DFT results

DFT-PBEsol gives SnOSe (space group Cm, No. 8) an average O-site bond length (3 nearest neighbors) of 2.164 angstrom.